At the DFT (LDA) level, α-N4Si3 (remark: doubtful: it includes the strain energy of another functional's geometry) shows a heat of formation of -1.40 eV per atom. In experiments on N4Si3 (P31c), the formation enthalpy is -828.9 kJ/mol (α). At the DFT-PBEsol level, the (010) surface of Ga4AsSb3 [Cm] (6.4 Å film) shows an ionization potential (IP) of 4.66 eV. At the r2SCAN+D3(BJ) level, O(i) (q = 0) in Nb2O3PdS3 [Cm] (27-atom host supercell, chemical potentials taken from the elemental phases) shows a ΔE_f of -0.77 eV. At the PET-OMat-S (machine-learned potential) level, BiGe2Sb3Se8 [Cm] shows a Γ-point frequency of the computational cell's topmost phonon branch of 217.8 cm⁻¹. According to DFT (r2SCAN), ordered Rb0.5K0.5NbO3 [P4/mmm] has a volume per atom of 13.0 A^3/atom. According to DFT (r2SCAN), S(As) in AlAsGaN [P3m1] (25% S-doped) has a density of states N(E) averaged over approximately E_F ± 0.4 eV of 0.154 states/eV per atom. At the PW91 level, the (11-20) surface plane of AsPtSr [P63/mmc] (4.3 Å thick) shows a density of states N(E) averaged over approximately E_F ± 0.4 eV of 0.603 states/eV per atom. According to rev-vdW-DF2+U, BiO3Ru [R3c] has a calculated energy gap of 0.00 eV. According to DFT-PBEsol, P substituting for S (site 1 of 3) in Cd4ZnS3Se2 [Cm] (1 in 9) has a substitution energy E_sub of 2.26 eV. At the SevenNet-0+D3(BJ) (machine-learned potential) level, the (10-10) surface plane of wurtzite MgO (5.7 Å thick) shows a surface energy per unit area of 1.57 J m-2. In experiments on MgO (Fm-3m), the mean surface energy is 1.2 J/m² (approximate experimental value). According to DFT-PBE, PdSi2Ti [Pmn21] has a density of states N(E) averaged over approximately E_F ± 0.2 eV of 0.410 states/eV per atom. At the DFT (LDA) level, the (010) surface plane of O5TaV [P21/m] (5.6 Å thick) shows an ionization potential (IP) of 7.23 eV. According to DFT-PBE, Va(Se) (q = 0) (next to 2 Bi and 4 Sb) in a sheet of BiSb3Se2Te4 (supercell of 20 atoms) has a CBM depth below vacuum of 4.14 eV. According to MEAM (force field), Fe2Mn [P-3m1] has a bulk modulus K of 147 GPa. At the DFT-PBEsol level, Hf(Y) in BRh3Y [R-3m] (site fraction 1/7) shows an a-axis lattice constant of 5.854 Å, a cell parameter along the c axis of 7.166 Å, a ⟨d⟩ from the doped site to its 12 NNs of 2.856 Å and a volume change per atom of -0.752 %. At the DFT-PBE level, the (100) surface plane of AsIn3Sb2 [Imm2] (4.6 Å thick) shows a CBM depth below vacuum of 3.74 eV.